Computed values

crystal, space group, system, method, remark, result, experiment
SrNiAl2, "Cmcm, orthorhombic", "Tl replacing Al, 1 in 16", rev-vdW-DF2, -, density of states within about 0.4 eV of the Fermi energy 0.513 states/eV per atom, -
U2Ni2In, P4/mbm, "Al substituting for In, 1 in 6", hybrid DFT (HSE06), -, density of states within about 0.4 eV of the Fermi energy 0.501 states/eV per atom; M_tot per cell 25.39 μ_B; maximum site-projected spin moment 1.897 μ_B, -
YbAs (ytterbium arsenide), "Fm-3m, cubic", -, DFT (r2SCAN), doubtful, a 5.774 Å, a = 5.698 Å (NaCl type)
BeCdZn2S4, "Cm, monoclinic", "Cl replacing S (site 1 of 8), 1 in 16", RS-DDH, doubtful, calculated maximum bandgap in the neighbourhood of the Fermi energy 1.494 eV; M_tot per cell 0.500 μ_B; maximum site-projected spin moment 0.060 μ_B, -
SnGe, "P-4m2, tetragonal", "P replacing Ge (next to 2 Ge and 2 Sn), 1 in 16", r²SCAN+rVV10+SOC, doubtful: it includes the strain energy of another functional's geometry, substitution energy E_sub 0.32 eV, -
Mg2IrZn2, "C2/c, monoclinic", -, DFT (r2SCAN), -, ΔEf -0.29 eV atom⁻¹, -
RuCoGaGe(110) slab, "F-43m, cubic", 8.3 Å film, AM05, -, work function Φ 4.63 eV, -
Nb2IrSi2, "C2/m, monoclinic", "neutral H in an interstitial position, 30-atom cell, from the pure elements", DFT (r2SCAN), -, defect formation enthalpy ΔHf 0.13 eV, -
CaIrRu, "Imma, orthorhombic", -, DFT (r2SCAN), -, atomic volume 17.7 Å³/atom, -
ZrTi2Sn2Se10, "C2/m, monoclinic", "ultrathin sheet, 1 layer", rev-vdW-DF2, -, CBM depth below vacuum 5.58 eV, -
Sr5Pb3F, "Fmmm, orthorhombic", "neutral Sr vacancy defect (4-fold site), 36-atom cell, from the pure elements", DFT (r2SCAN), -, defect formation enthalpy ΔHf 2.40 eV, -
Ba2CuO2F2, "I4/mmm, tetragonal", "neutral O vacancy defect, 35-atom cell", DFT (r2SCAN), -, density of states within about 0.4 eV of the Fermi energy 0.093 states/eV per atom, -
Mn3NiSe6, "R-3, rhombohedral", -, MACE-MPA-0 (machine-learned potential), -, C44 17.57 GPa; largest normal-mode wavenumber at the simulation cell's Brillouin-zone center 216.8 1/cm; mixing energy relative to Ni2Se3 and Mn2Se3 in the R-3 structure -3.046 meV per atom; Poisson's ratio (Voigt–Reuss–Hill average) 0.299; polycrystalline P-wave velocity 3.479 km s⁻¹; isotropic aggregate VS 1.863 km s⁻¹, -
ZrCuGa, "Imm2, orthorhombic", -, DFT (r2SCAN), -, a 4.171 Å; unit-cell parameter b 6.495 Å; lattice constant c 7.250 Å, -
Mg3TaPd4, "P4/mmm, tetragonal", "vanadium replacing Ta, 1 in 4", r²SCAN+D3(BJ)-ATM, -, density of states within about 0.4 eV of the Fermi energy 0.414 states/eV per atom; spin polarization near the Fermi level 1.45 %; M_tot per cell 2.674 μ_B; maximum site-projected spin moment 2.167 μ_B, -
MnPbTeO6, P312, "(11-20) surface, 7.7 Å film", DFT-PBEsol, not the ground state, maximum site-projected spin moment 2.458 μ_B, -
NaCa3Bi2H, "Immm, orthorhombic", -, PET-OMAD-S (machine-learned potential), -, atomic volume 25.9 Å³/atom, -
alpha-GeTe, R3m, "Fe substituting for Ge, 3.7% Fe", DFT (r2SCAN), "doubtful: the moment doesn't fit the electron count, so bands are partly filled on this k-mesh", M_tot per cell 3.567 μ_B; maximum site-projected spin moment 3.306 μ_B, -
Cd2HgZn3Te6, "Pm, monoclinic", "neutral Te vacancy defect (site 2 of 6), 24-atom cell, from the pure elements", N12, doubtful: it includes the strain energy of another functional's geometry, defect formation enthalpy ΔHf 2.53 eV, -
YCu3Ga2, "P6/mmm, hexagonal", "Sn replacing Ga, 1 in 12", DFT (r2SCAN), -, substitution energy E_sub 0.81 eV, -
WO3 (tungsten trioxide), "R-3c, rhombohedral", -, DFT (r2SCAN), -, threshold energy for strong absorption (10 per micrometer) 2.111 eV; R(589 nm) 33.90 %; index of refraction at 589 nm 3.730; extinction coefficient at 589 nm 0.447; index of refraction at 193 nm 1.077; extinction coefficient at 193 nm 1.251, "WO3 (P21/c): refractive index = 2.5 (single crystal, 298 K, mean of principal indices, modified Chaulnes method)"
Na4LiI5(100) slab, "Immm, orthorhombic", 4.4 Å film, optB88-vdW, -, valence band maximum below the vacuum level 5.76 eV, -
Ga7P3As3Sb, "Cm, monoclinic", "neutral interstitial As, 42-atom cell, from the pure elements", r²SCAN+D3(BJ)-ATM, -, defect formation enthalpy ΔHf 3.30 eV, -
bcc chromium, -, "substitutional Sb atom, 1 in 32", DFT-PBEsol, -, density of states within about 0.4 eV of the Fermi energy 0.753 states/eV per atom, -